Simulation summary

La3Ag4Sn2Ge2 [C2/m]
functional: MACE-MPA-0 (machine-learned potential)
E$_{form}$: -0.61 eV/atom

Co4 Ir1 Rh2 [C2/m, No. 12]
functional: MACE-MPA-0 (machine-learned potential)
E$_{form}$: 0.06 eV/atom

Pt1 Si1 Y2 [Amm2, No. 38]
functional: r²SCAN
E$_{form}$: -1.14 eV/atom

ordered Cs$_{0.8}$K$_{0.2}$Au [P4/mmm, No. 123]
functional: r²SCAN
E$_{form}$: -0.36 eV/atom